HfO2(-111) (monoclinic, hydroxylated, terminal OH 2.3/nm², bridging OH 2.3/nm²), reaction C4H9S* + H* → BuSH at a full inhibitor layer of butanethiol (bound by BuSH + OH* → C4H9S* + H2O; 3.8 per nm²), in-plane cell area 1.31 nm² by transition-state theory on ωB97M-V//r²SCAN+rVV10 (remark: r2SCAN+rVV10 missed its lab check on layers' densities and losses; the saddle may be that of another motion) => k_B T² d ln k_fwd/dT at 250 °C 0.87 eV, decadic logarithm of the rate constant for the forward step in s⁻¹ at 250 °C 4.8, log10 k_r (reverse reaction, k_r in s⁻¹) at 250 °C 10.5
Si(110) at 1 ML H coverage (one H on every top-layer Si), reaction RuCp2 → Ru(C5H5)* + C5H5* (opening one of the surface's Si-Si bonds; RuCp2 = bis(cyclopentadienyl)ruthenium), in-plane cell area 1.25 nm² by ωB97M-V//r²SCAN+rVV10 (remark: r2SCAN+rVV10 missed its lab check on barriers; from a constrained structure, not a true saddle) => energy barrier with respect to the adsorbed state 3.78 eV, transition-state level, with the zero of energy at the separated reactants 3.26 eV
W(110), with half a layer of O in threefold hollows (2×1), bis(ethylcyclopentadienyl)ruthenium adsorbed on a full inhibitor layer of (dimethylamino)trimethylsilane (bound by SiMe3(NMe2) → SiC3H9* + C2H6N*; 1.2 per nm²), less one molecule per cell,, 1.70 nm² cell by optB88-vdW//r²SCAN+rVV10 (remark: not checked against measurements) => molecular adsorption energy, E(surface + molecule) − E(surface) − E(molecule) -1.33 eV
Cu2O(100) with 5.6 bridging OH per nm² (a model of copper's native oxide), carrying the product of Mo(cht)(CO)3 → Mo(cht)(CO)2* + CO, reaction Mo(cht)(CO)2* + H2 → Mo(cht)(CO)2(H2) (which leaves the surface), in-plane cell area 1.43 nm², pressure of the gas 10 Pa by transition-state theory on HSE06-D3(BJ)//r²SCAN+rVV10 (remark: not checked against measurements; the reference surface relaxed to a lower form) => log10(net TOF / s⁻¹) at 150 °C, without competing reactions -6.1, log10(net TOF / s⁻¹) at 250 °C, without competing reactions -4.2, log10(net TOF / s⁻¹) at 350 °C, without competing reactions -2.8, log10(net TOF / s⁻¹) at 450 °C, without competing reactions -1.9
amorphous MoO3 with 4.1 OH/nm² (model of the native oxide on Mo), reaction O-H* + Ru(EtCp)2 → O-Ru(EtCp)* + EtCpH (Ru(EtCp)2 = bis(ethylcyclopentadienyl)ruthenium) at a full inhibitor layer of 3-hexyne (bound by hexyne + H* → C6H11*; 2.7 per nm²), less one molecule per cell,, in-plane cell area 1.46 nm² by HSE06-D3(BJ)//r²SCAN+rVV10 (remark: not checked against measurements; one patch of a glass that a learned potential made) => reaction energy with the products still adsorbed, referenced to the separated reactants 0.54 eV
clean (111) facet of Cu, dimethylbis(methylcyclopentadienyl)hafnium adsorbed on a full inhibitor layer of butanethiol (bound by BuSH → C4H9S* + ½ H2; 6.1 per nm²), in-plane cell area 1.48 nm², pressure of the gas 10 Pa by transition-state theory on optB88-vdW//r²SCAN+rVV10 (remark: not checked against measurements; with estimated vibrations) => log10 θ_mol,eq (fractional, non-reactive) at 250 °C -8.8
bare TiN(100), reaction [C2H5S]* + Ru(tmm)(CO)3 → [C2H5S]Ru(tmm)(CO)2* + CO (Ru(tmm)(CO)3 = tricarbonyl(trimethylenemethane)ruthenium) at a full inhibitor layer of diethyl disulfide (bound by Et2S2 → 2 C2H5S*; 2.8 per nm²), 1.78 nm² cell, gas at 10 Pa by transition-state theory on r²SCAN+rVV10 (remark: not checked against measurements; a higher saddle may lie on the way; from a constrained structure, not a true saddle; its electronic state is in doubt; other bonds change too; with estimated vibrations) => log10(net TOF / s⁻¹) at 150 °C, without competing reactions -26.4, log10(net TOF / s⁻¹) at 250 °C, without competing reactions -21.8, log10(net TOF / s⁻¹) at 350 °C, without competing reactions -18.6
distorted cubic TaN(100), bare, pentakis(dimethylamido)tantalum adsorbed on a full inhibitor layer of bis(dimethylamino)dimethylsilane (bound by SiMe2(NMe2)2 → SiC4H12N* + C2H6N*; 1.3 per nm²), in-plane cell area 1.54 nm² by rev-vdW-DF2//r²SCAN+rVV10 (remark: not checked against measurements; its electronic state is in doubt; the ideal slab's distortion is peculiar to this cell) => molecular adsorption energy, E(surface + molecule) − E(surface) − E(molecule) -0.76 eV